r2SCAN+D3(BJ)-ATM run on (101) ScV2Ga4 surface (I4/mmm), film 16.0 angstroms in thickness finished: workfunction = 4.71 eV
HISS run on (010) Pt5NiGe3 surface (Amm2), film 17.3 angstroms in thickness finished: workfunction = 5.06 eV
SG4 run on (100) Y4SiSe3 surface (I4/mmm), film 5.7 angstroms in thickness finished: workfunction = 3.04 eV
DFT (LDA) run on (001) Ta4SiSe8 surface (F-43m), film 5.2 angstroms in thickness finished: workfunction = 4.80 eV
DFT-PBEsol run on Ta2MoN3 (P-6m2), (11-20) surface, 8.7 Å film finished: workfunction = 4.47 eV
optB88-vdW run on TaWS2Se2 (Cm), sheet, 3 layers (remark: doubtful) finished: workfunction = 5.99 eV
DFT-HSE06 run on (100) NaOsO3 surface (Pnma), film 8.0 angstroms in thickness finished: workfunction = 4.86 eV
rVV10 run on NpSe3 (P21/m), nanosheet, 1-layer finished: workfunction = 5.42 eV
DFT (LDA) run on (100) CoSe2 surface (C2/m), film 8.8 angstroms in thickness finished: workfunction = 5.36 eV
DFT-HSE06 run on (100) CoNiInSb surface (P21), film 14.6 angstroms in thickness finished: workfunction = 4.44 eV
r2SCAN+SOC run on (101) La3W2N6 surface (I4/mmm), film 11.7 angstroms in thickness finished: workfunction = 2.80 eV
LDA+SOC run on Pt3Zn2, thin (0001)-oriented layer, thickness ≈ 11 Å, indexed as {111} in the underlying cubic cell finished: workfunction = 5.38 eV
HISS run on (10-10) TaNiGa surface (P-62m), film 10.9 angstroms in thickness finished: workfunction = 4.36 eV
DFT-PBEsol run on (10-11) YAlSi2 surface (P-3m1), film 13.5 angstroms in thickness finished: workfunction = 4.25 eV
DFT-r2SCAN run on Nb2WS5Se (Cm), sheet, 2 layers (remark: doubtful) finished: workfunction = 6.15 eV
MS0 run on (11-20) SrAuAg2 surface (R3m), film 9.3 angstroms in thickness finished: workfunction = 3.67 eV
HSEsol run on SrIn5 (P6/mmm), (10-10) surface, 9.0 Å film finished: workfunction = 3.87 eV
DFT-PBEsol run on (100) Ca2Zn3 surface (Immm), film 4.4 angstroms in thickness finished: workfunction = 2.93 eV
DFT-PBEsol run on (001) Rh2Si surface (Pnma), film 11.1 angstroms in thickness finished: workfunction = 4.82 eV
DFT (LDA) run on Cu5Sb, (010) film, about 8 Å thick, with Bi for the outermost Sb finished: workfunction = 4.50 eV
DFT-HSE06 run on (110) Pt3AuZn2 surface (P4/mmm), film 8.0 angstroms in thickness finished: workfunction = 4.99 eV
DFT (LDA) run on (100) AgIn8 surface (I4/mmm), film 9.8 angstroms in thickness finished: workfunction = 4.10 eV
MGGAC run on MoVS3Se, I at the S position (site 2 of 3) in a sheet, 16.7% I-doped (remark: doubtful) finished: workfunction = 6.20 eV
HSE03+SOC run on BaCa2Sn (Cmcm), (001) surface, 4.5 Å film finished: workfunction = 2.38 eV
HSEsol run on (11-20) Co3PtNi2 surface (P3m1), film 7.7 angstroms in thickness (remark: doubtful: the run may have ended in a false, metastable or unconverged electronic or spin state) finished: workfunction = 4.49 eV
DFT-r2SCAN run on TaNb2, thin (001)-oriented layer, ~10 Å thick, outermost Nb replaced by V finished: workfunction = 3.49 eV
TM run on (111) TaH2 surface (Fm-3m), film 15.6 angstroms in thickness finished: workfunction = 4.03 eV
DFT-PBEsol run on (001) TaSi surface (P213), film 7.5 angstroms in thickness (remark: doubtful) finished: workfunction = 4.13 eV
BLYP run on Ir2PdSi2 (P4/mbm), (100) surface, 10.5 Å film finished: workfunction = 4.41 eV
DFT-r2SCAN run on WRu5Al4 (P4/mmm), (110) surface, 8.4 Å film finished: workfunction = 4.82 eV
DFT (LDA) run on (10-10) Y3ZnGa2 surface (P-3m1), film 4.3 angstroms in thickness finished: workfunction = 3.41 eV
DFT-r2SCAN run on Co2Ga2Ge (P-3m1), (10-10) surface, 13.7 Å film finished: workfunction = 4.60 eV